Calculated properties

* ζ-Nb4C3: r²SCAN+rVV10 mass density 7.78 g/cc, energy relative to competing phases 25 meV/atom, cohesive energy E_c 7.85 eV per atom, Fermi-level density of states 0.25 per eV per atom
* CsLuCdTe3 in No. 63: r²SCAN mass density 5.92 g/cc, energy relative to competing phases -9 meV/atom, cohesive energy E_c 3.40 eV per atom; vs measured: density = 6.106 g/cm³ (orthorhombic, calculated from X-ray cell)
* SnNbO3 in No. 160: r²SCAN mass density 6.31 g/cc, energy relative to competing phases 278 meV/atom, cohesive energy E_c 5.69 eV per atom, Fermi-level density of states 0.34 per eV per atom
* Be4Al3B4 in No. 139: r²SCAN mass density 2.76 g/cc, energy relative to competing phases 100 meV/atom, cohesive energy E_c 4.60 eV per atom, Fermi-level density of states 0.14 per eV per atom
* Ga2S3 in C2/c: r²SCAN+rVV10 mass density 3.57 g/cc, energy relative to competing phases 53 meV/atom, cohesive energy E_c 3.82 eV per atom; vs measured: Ga2S3 (Cc): density = 3.6 g/cm³, cohesive energy = 3.92 eV per atom (heats of formation)
* Bi3Ir2I3 in No. 155: rev-vdW-DF2 mass density 10.08 g/cc, energy relative to competing phases 264 meV/atom, Fermi-level density of states 0.19 per eV per atom
* Ca7Mg5Te4O24 in No. 146: r²SCAN mass density 4.62 g/cc, energy relative to competing phases 37 meV/atom, cohesive energy E_c 5.00 eV per atom
* KBa3F6 in No. 164, treated as non-magnetic: rev-vdW-DF2 mass density 3.68 g/cc, Fermi-level density of states 0.075 per eV per atom
* Nb3Os in No. 225: r²SCAN mass density 11.65 g/cc, energy relative to competing phases 17 meV/atom, cohesive energy E_c 7.15 eV per atom, Fermi-level density of states 0.46 per eV per atom; vs measured: Nb3Os (Pm-3n): density = 11.59 g/cm³
* TlSbP2Se6 in No. 4: r²SCAN+rVV10 mass density 5.33 g/cc, energy relative to competing phases 16 meV/atom, cohesive energy E_c 3.09 eV per atom
* Na32PdO15 in No. 123: r²SCAN mass density 2.58 g/cc, energy relative to competing phases 47 meV/atom, cohesive energy E_c 2.92 eV per atom
* CuMg2I5 in No. 11: r²SCAN+rVV10 mass density 4.73 g/cc, cohesive energy E_c 2.83 eV per atom
* TlCrO3 in No. 62: r²SCAN+U mass density 9.11 g/cc, energy relative to competing phases 50 meV/atom
* ZrCl4 in P2/c: r²SCAN+D4 mass density 2.74 g/cc, energy relative to competing phases -448 meV/atom; vs measured: density = 2.8 g/cm³ (specific gravity)
* CuAu-type MgIn: r²SCAN mass density 5.11 g/cc, energy relative to competing phases -11 meV/atom, cohesive energy E_c 2.19 eV per atom, Fermi-level density of states 0.36 per eV per atom
* LiNiRuGe in No. 62: r²SCAN mass density 8.37 g/cc, cohesive energy E_c 4.39 eV per atom, Fermi-level density of states 0.362 per eV per atom